Q: What does HSE06 give for RbBa(CO3)2 (space group C2/c)?
A: The theoretical band gap is 0.00 eV.